Computed values

wurtzite GaN in P63mc, B on Ga's site next to interstitial F, charge 0, spin 1/2, about Cs symmetry, nucleus: N with 4 Ga at 1.90 to 1.96 Å, 2.63 Å from the atom with the most spin, mean of 2 alike / r2SCAN on HSE06 geometries (remark: in a test radical the isotropic part was over 25% off the all-electron value) / ¹⁴N isotropic hyperfine coupling constant 7.95 MHz / axial part b of the ¹⁴N hyperfine interaction (A∥ = a_iso + 2b) 1.93 MHz
the reaction CH3* → CH2* + H* on Mo(321) precovered with 7.2 CH3 per nm², 1.11 nm² cell / RPBE//rev-vdW-DF2 (remark: not checked against measurements; the search may have missed a lower arrangement of the layer) / energy of reaction with all species adsorbed separately -0.46 eV
alpha-quartz silica, Hf-S pair (Hf(Si)–S(O)), charge +1, spin 1/2, about C1 symmetry, nucleus: O with 2 Si at 1.62 Å, 3.25 Å from the atom with the most spin / HSE06 / spin-up minus spin-down p occupation in the atom's PAW sphere 0.009 electrons
hydroxylated α-Al2O3(0001) slab carrying 15.3 bridging OH groups per square nanometer of surface, O atom (in a molecule with no bond to the surface; bonded to H and O; accepting an H bond from O, donating an H bond to O) of intact adsorbed H2O2, coverage 0.73 per nm² / r2SCAN ΔSCF on r2SCAN+rVV10 geometries (remark: not checked against measurements) / O 1s initial-state CLS relative to the O bonded to H and O in the free H2O2 molecule -0.98 eV
splitting of the Si–Br bond in Si(SiH3)3–Br (a cluster mimicking Si after halogen-based etching) by molecular water under aqueous conditions, no further explicit waters, etchant at 1 mol/L, direct path with no adduct / LC-ωPBE-D3(BJ)/SMD//B3LYP-D4 (remark: this method missed its lab check; no saddle was found, so a constrained structure stands in for it) / free energy of activation (ΔG‡) measured from the separate reactants for replacing the Si-Br bond with Si-O at 25 °C 112.7 kJ/mol
gas-phase insertion pathway from ZrCl4 + SiHCl to Zr(SiHCl2)Cl3 / ωB97X-D3(BJ) / Zr–Cl interatomic distance for the bond that reacts in the first reactant 2.31 Å / first-reactant Mayer bond order for the Zr–Cl bond that undergoes reaction 1.12 / Hirshfeld charge of Zr in the first reactant 0.63 e
cubic SrTiO3 (Pm-3m) with Ta on 3.7% of the Ti sites (6.2×10²⁰ cm⁻³), periodic array of neutral dopants, at the undoped r2SCAN lattice, no spin-orbit coupling / r2SCAN (remark: the same calculation in HSE06 missed its lab check; forms that distort the whole host were lower) / Fermi level relative to the valence band maximum 2.467 eV / electron optical mass 0.710 m₀ / intraband plasma frequency 1.10 eV
Ru substituting for Co at the Σ5 (310)[001] symmetric tilt grain boundary in fluorite CoSi2, one solute atom per 0.89 nm² / RPBE (remark: not checked against measurements; the host has moments that may be an artifact; the fracture surfaces are metastable) / solute-induced change in the work of separation per solute atom in the Rice-Wang model, solute staying where cleavage leaves it (negative = embrittling) 0.12 eV
TiSi2(001) (Strukturbericht C54, clean surface), surface Si atom (bonded to Si and 4 Ti, and to Ta of the adsorbate; level with the adsorbate-free surface's top heavy atom) beside intact adsorbed Ta(NtBu)(NEt2)3, coverage 0.64 per nm² / r2SCAN+rVV10 (remark: the thin slab distorts; the surface is metastable, as it has a lower form; partly dissociated, with a bond stretched by over 18%; at best metastable, as a reacted form is lower; a bond of the surface opens) / bond distance R(Si–Si) 2.50 Å / min. Si-Ti bond distance 2.55 Å / longest Si–Ti bond 2.73 Å / surface–adsorbate Si–Ta bond length 2.78 Å
otherwise clean GaP(001)(2×4) terminated by heterodimers, reaction C2H5* + H* → C2H6(g) (recombinative desorption) at the two atoms of one dimer (Ga-C2H5 and P-H), 2.36 nm² cell / r2SCAN+rVV10 (remark: its k-points omit Γ, so the gap may be too wide; the surface rearranged as it relaxed) / E_LUMO − E_vac of the slab after reaction, with any gaseous byproduct removed -3.42 eV
the reaction HfCp2N* + H* → HfCpN* + CpH* on Hf/N-terminated HfN(100) / harmonic transition-state theory on rev-vdW-DF2 (remark: this method missed its lab check on barriers; an adsorbate's ring lies on the surface, and has nearly left its metal; the saddle is only one stage's, and another may be higher; the barrier may be far too high, as the path may not begin at the reactant's lowest pose; DFT didn't follow the whole path) / log10(k_f/s⁻¹) at 200 °C, per site at unit coverages -10.8 / log10(k_f/s⁻¹) at 300 °C, per site at unit coverages -6.6 / log10(k_f/s⁻¹) at 400 °C, per site at unit coverages -3.6
added Au atom in a-SiN:H (H content 20 at.%), charge 0, mean over cells' lowest sites / HSE06 on r2SCAN geometries (remark: not checked against measurements; the glass is a bond-switching model; the guest binds to a flaw of the glass in some cells) / insertion energy relative to an isolated Au atom -0.65 eV
reaction RhCp(CO)2* → Rh(CO)2* + (Cp)* on Rh(211) precovered with 7.9 O per nm², 1.78 nm² cell / RPBE//rev-vdW-DF2 (remark: the layer rearranges into a higher form than its reference, and a lower one may exist; the clean surface's value is doubtful) / coverage-induced shift of the transition-state energy from its clean-surface value, both relative to the gas phase 3.57 eV
amorphous In-Ga-Zn oxide (In:Ga:Zn = 3:2:1), O atom (bonded to 3 In and 1 Zn at 2.04 to 2.30 Å), defect-free, quenched sample 3 / LAK on r2SCAN geometries (remark: such values missed their lab check; a learned potential made the glass) / ¹⁷O quadrupole coupling constant (C_Q) -2.12 MHz
the aqueous cleavage of the Si-Si bond of Si(SiH3)(OH)2-SiH3 (a cluster model of silicon) by OH⁻, 4 further explicit waters, etchant at 1 mol/L, associative path / DLPNO-CCSD(T)/CBS//B3LYP-D4 plus ωB97M-V/SMD solvation (remark: this method missed its lab check) / Gibbs free energy of the reactant complex relative to the separated reactants at 25 °C -21.8 kJ/mol / first transition-state free energy referenced to the reactants at infinite separation (silicon–oxygen bond formation, 25 °C) 38.9 kJ/mol / free energy of intermediate 1 (adduct) at 25 °C with respect to the separated reactants 12.7 kJ/mol / G(INT2) − G(separated reactants) at 25 °C (bond broken, new group on the center) -12.9 kJ/mol / ΔG(TS3, H transfer) vs. separated reactants at 25 °C -5.1 kJ/mol / G_rel of the product complex (25 °C, reference: infinitely separated reactants) -121.7 kJ/mol
iridium in Fm-3m, (210) facet, 15.5 Å slab, relaxed in the 1×1 cell, cut between atomic planes 0.86 Å apart, for the Ir atom 2.42 Å below the outermost atom / r2SCAN / outward relaxation relative to the bulk-terminated position -0.01 Å / in-plane displacement from the bulk position 0.03 Å / Bader effective charge Q 0.06 e / nearest-neighbor Ir-Ir distance 2.58 Å
bare GeO2 rutile (110), etch step *GeF + HF(g) → *GeF-F + H (on 1 O) (HF splitting its H-F bond; once the site has reacted with 1 HF), 1.07 nm² cell / r2SCAN+rVV10 (remark: other bonds change too; sensitive to the slab's thickness; so low a frequency is only rough) / transition-state imaginary frequency ν‡ (lower limit) 149 cm^-1
interstitial Cl in amorphous In-Ga-Zn oxide (In:Ga:Zn = 2:2:1), at a site where it rests at charge -1 as a chloride ion, with Cl bonded to In at 2.54 Å, Fermi level at the conduction band minimum, against ½Cl2 / HSE06 (remark: a learned potential made the glass; not checked against measurements; one site in one model; includes a lasting rearrangement of the glass) / ΔE_f (charge -1) -1.44 eV
polar o-ZrO2 co-doped with cation-site Y (3.12%) and anion-site Cl (1.56%), stress-free, one quasi-random Zr31YO63Cl cell, uniform polarization reversal with the polar and spacer layers swapping roles / r2SCAN+rVV10 (remark: not checked against measurements) / reaction energy of polarization switching, E_final − E_initial, without dopant rearrangement 29.4 meV per formula unit / spontaneous polarization P_s (half the switched charge along c) 49.6 μC/cm2
the reaction Cu(acac)* → Cu(CH3C(O)CHC(CH2)O)* + H* on Al/Cu-terminated θ-CuAl2(101), acac: acetylacetonate / RPBE//rev-vdW-DF2 (remark: this method puts whole depositions too far uphill) / energy of reaction with all species adsorbed separately 0.61 eV
amorphous In-Ga-Zn oxide (In:Ga:Zn = 3:1:1), In atom (bonded to 5 O; to 6 O without the defect; 2.65 Å from the defect) at an O vacancy (charge +2; the missing O was bonded to 4 In; nearest metals In at 2.2 Å, In at 2.5 Å, In at 2.6 Å, In at 2.7 Å and In at 3.1 Å) / LAK on r2SCAN geometries (remark: such values missed their lab check, which had only other elements; a learned potential made the glass; the sign means little, as η is near 1) / ¹¹⁵In NMR quadrupolar coupling parameter C_Q 203 MHz
zinc-blende InP in F-43m, Na on In's site, net spin 1 μB at charge -1 and 0 μB at charge -2 / r2SCAN (remark: from an extrapolated curve; such values missed their lab check) / lattice relaxation energy in charge state -1, starting from the relaxed structure of charge state -2 0.11 eV / dimensionless Huang–Rhys coupling constant S for the defect relaxing in charge state -1 from its charge -2 geometry 11
precursor complex for the gas-phase Ta(CH3)3Cl2 + SiHCl → Ta(SiHCl2)(CH3)3Cl insertion, singlet / ωB97X-D3(BJ) / ΔS(298 K, 1 bar) relative to separated reactants -176.0 J/(mol K) / length of the extra tantalum-hydrogen bond connecting the two reaction partners 1.97 Å / MBO(Ta–H) for the additional bond between reactants 1 and 2 0.35 / sum of Hirshfeld charges on the atoms of the first reactant 0.08 e
amorphous Ga-Zn mixed oxide with a molar Ga-to-Zn ratio of 5:1, Ga atom (bonded to 5 O at 1.85 to 2.01 Å), defect-free, quenched sample 8 / r2SCAN with semicore states (remark: such values missed their lab check; a learned potential made the glass) / C_Q (e²qQ/h) of ⁷¹Ga 7.5 MHz
β-Si3N4(0001) with 6.0 NH2 and 6.0 NH per nm², etch step (*N)2SiF2 + CHF3(g) → (*N)SiF3 + *N(CHF2) (CHF3 breaking the Si-N back bond; once the site has reacted with 1 HF; the site also has a dative bond to *NH2), 1.50 nm² cell / rev-vdW-DF2//r2SCAN+rVV10 (remark: not checked against measurements) / adsorption energy E_ads before reaction (negative = exothermic) -0.44 eV / reaction energy from separated reactants to product 0.21 eV
the reaction Ru(hfac)2(CO)2(g) + 3 O2(g) + 10/3 NH3(g) → Ru(s) + 12 CO(g) + 5/3 N2(g) + 12 HF(g), hfac: hexafluoroacetylacetonate / optB88-vdW//rev-vdW-DF2 (remark: this method missed its lab check, putting depositions too far uphill) / ZPE-uncorrected reaction energy (electronic energies only) -2.33 eV / reaction Gibbs energy at 200 °C with all gaseous species at partial pressures of 1 bar -17.36 eV / reaction Gibbs energy at 300 °C with all gaseous species at partial pressures of 1 bar -20.20 eV / reaction Gibbs energy at 400 °C with all gaseous species at partial pressures of 1 bar -23.04 eV
anatase TiO2 with 1 Y for Ti and 1 V for Ti in 16 formula units, lowest arrangement found, stress-free, space group P1, the ideal anatase cell's axes a ≤ b / LDA (remark: the same calculation in PBEsol on the r2SCAN+rVV10 structure missed its lab check) / optical relative permittivity parallel to a 6.50 / relative permittivity at optical frequencies for E ∥ b 6.70 / ε_∞ (E ∥ c) 6.11
gaseous MoF5(NH2), name: amidopentafluoromolybdenum / G0W0@ωB97X-D3(BJ)//ωB97X-D3(BJ) (remark: not checked against measurements) / ionization energy of occupied level 7, counted from the highest, degenerate levels grouped 16.7 eV / ionization energy of occupied level 8, counted from the highest, degenerate levels grouped 16.9 eV / ionization energy of occupied level 9, counted from the highest, degenerate levels grouped 17.2 eV / ionization energy of occupied level 10, counted from the highest, degenerate levels grouped 17.9 eV / ionization energy of occupied level 11, counted from the highest, degenerate levels grouped 18.6 eV / ionization energy of occupied level 12, counted from the highest, degenerate levels grouped 19.1 eV
amorphous multicomponent oxide with In, Ga and Zn cations in a mole ratio of 1:2:1, O atom (of a hydroxyl; neighbours Ga at 1.84 Å (which has 4 O), In at 2.11 Å (6 O); H at 1.002 Å; 1.0 Å from the defect) at an O vacancy holding two H (charge +2; as one H on metal and a hydroxyl; the missing O was bonded to 1 In, 1 Ga and 1 Zn; nearest metals Zn at 1.9 Å, Ga at 2.1 Å, In at 2.9 Å, Ga at 3.3 Å and Ga at 3.3 Å) / r2SCAN (remark: not checked against measurements; a learned potential made the glass; without the cell's charged background, about 0.2 eV higher per unit of positive charge; with the core hole its sign may differ) / initial-state O 1s binding energy relative to the average for oxygen in the defect-free film 0.72 eV / defect-induced initial-state shift in the O 1s binding energy of the same atom 0.72 eV
hexagonal La2O3 in P-3m1, interstitial Ta / r2SCAN with HSE06 band edges (remark: a lower state may be missing) / lowest stable charge state -1 e
non-crystalline Ga2O3, O atom (bonded to 3 Ga; 2.94 Å from the defect) at an O vacancy (charge 0; the missing O was bonded to 3 Ga; nearest metals Ga at 1.6 Å, Ga at 1.7 Å, Ga at 1.8 Å, Ga at 3.2 Å and Ga at 3.4 Å) / r2SCAN (remark: not checked against measurements; a learned potential made the glass; with the core hole its sign may differ) / initial-state O 1s binding energy relative to the average for oxygen in the defect-free film -0.29 eV / defect-induced initial-state shift in the O 1s binding energy of the same atom 0.04 eV
Ru2Al3 in I4/mmm, B migration by the interstitial mechanism, in the fastest direction, within the (001) plane / r2SCAN + harmonic transition-state theory (remark: not checked against measurements) / base-10 logarithm of the diffusivity D (m²/s) at 100 °C -30.7 / base-10 logarithm of the diffusivity D (m²/s) at 400 °C -19.7 / base-10 logarithm of the diffusivity D (m²/s) at 800 °C -14.7 / Arrhenius activation energy E_a of diffusion at 400 °C 1.82 eV / log₁₀ of the diffusivity prefactor in m²/s at 400 °C -6.1